{"formula": "first transition state in the aqueous oxidation of the Si-Sn bond of Si(OH)3-SnH3 (a cluster model of SiGeSn) by peracetic acid", "case": "3 further explicit waters, etchant at 1 mol/L, multistep oxidation; at this point: Si-O forms", "xc": "ωB97M-V/SMD//B3LYP-D4", "Si-Sn Wiberg bond order (bond to the leaving group)": 0.83, "intrinsic atomic orbital charge on the central Si [e]": 1.52, "intrinsic atomic orbital charge on the leaving Sn [e]": 0.32, "Si-O Wiberg bond order (forming bond)": 0.22}
{"formula": "the first transition state in the aqueous cleavage of the Si-Sn bond of SiH3-SnH3 (a cluster model of SiGeSn) by HF2⁻", "case": "3 further explicit waters, etchant at 1 mol/L, associative path; at this point: Si-F forms", "xc": "ωB97M-V/SMD//B3LYP-D4", "Si-Sn Wiberg bond order (bond to the leaving group)": 0.91, "intrinsic atomic orbital charge on the central Si [e]": 0.48, "intrinsic atomic orbital charge on the leaving Sn [e]": 0.39, "Si-F Wiberg bond order (forming bond)": 0.14}
{"formula": "first intermediate in the cleavage of the Si–Sn bond of the SiGeSn cluster model SiF3-SnH3 by HF in aqueous solution", "case": "3 further explicit waters, etchant at 1 mol/L, associative path; at this point: adduct", "xc": "ωB97M-V/SMD//B3LYP-D4", "Si-Sn Wiberg bond order (bond to the leaving group)": 0.87, "intrinsic atomic orbital charge on the central Si [e]": 1.65, "intrinsic atomic orbital charge on the leaving Sn [e]": 0.40}
{"formula": "TS2 of the aqueous SiF3-SnH3 + F⁻ reaction (Si–Sn cleavage, cluster model of SiGeSn)", "case": "3 further explicit waters, etchant at 1 mol/L, associative path; at this point: Si-O forms", "xc": "ωB97M-V/SMD//B3LYP-D4", "Si-Sn Wiberg bond order (bond to the leaving group)": 0.85, "intrinsic atomic orbital charge on the central Si [e]": 1.66, "intrinsic atomic orbital charge on the leaving Sn [e]": 0.34, "Si-O Wiberg bond order (forming bond)": 0.09}
{"formula": "sixth transition state in the aqueous oxidation of the Si-Sn bond of SiF3-SnH3 (a cluster model of SiGeSn) by HO2⁻", "case": "3 further explicit waters, etchant at 1 mol/L, multistep oxidation; at this point: Si-Sn forms", "xc": "ωB97M-V/SMD//B3LYP-D4", "Si-Sn Wiberg bond order (bond to the leaving group)": 0.35, "intrinsic atomic orbital charge on the central Si [e]": 1.89, "intrinsic atomic orbital charge on the leaving Sn [e]": -0.04}
{"formula": "transition state 2 for aqueous-phase rupture of the Si–Sn bond by H₂O in a Si(OH)3-SnH3 cluster representing SiGeSn", "case": "3 further explicit waters, in pure water, associative path; at this point: Si-Sn breaks", "xc": "ωB97M-V/SMD//B3LYP-D4", "Si-Sn Wiberg bond order (bond to the leaving group)": 0.37, "intrinsic atomic orbital charge on the central Si [e]": 1.80, "intrinsic atomic orbital charge on the leaving Sn [e]": -0.04}